formula  space group  method  remark  formation energy per atom [eV per atom]
Pt2GeSi  P21/m  DFT (PBE)  -  -0.6
Pb2SnGeF8  P4mm  vdW-DF  doubtful: it includes the strain energy of another functional's geometry  -2.4
Cs3NbO8  I-42m, tetragonal  DFT (PBEsol)  doubtful: it includes the strain energy of another functional's geometry  -1.4
1T-palladium diselenide  -  rev-vdW-DF2  -  -0.3
Cd4SnSe5  I4/mmm  DFT (PBEsol)  -  -0.5
AgPtCu6  P-6m2, hexagonal  DFT (PBEsol)  -  0.0
GeBi3SbS7  P3m1  DFT-LDA  -  -0.4
AsGaSe2Te  R3m  PBE+D3(BJ)  -  -0.2
CaZn2PSb  P3m1, trigonal  DFT (PBE)  -  -0.5
Ge2SiN4  R3m, rhombohedral  DFT (PBE)  -  -0.2
SrZnAsI  Pmm2  DFT (PBE)  doubtful: it includes the strain energy of another functional's geometry  -0.8
Ti3Ni5  Im-3m  DFT (PBE)  doubtful: it includes the strain energy of another functional's geometry  -0.3